formula & case & theory & remark & ¹⁷O quadrupole coupling C_Q (eQV_zz/h) [MHz] \\
\hline
amorphous InGaZnO4 of low density (5.53 g/cm³) & O atom (bonded to 2 In, 1 Ga and 1 Zn at 1.82 to 2.49 Å), defect-free, quenched sample 2 & HSE06 on r2SCAN geometries & such values missed their lab check; a learned potential made the glass & 3.06 \\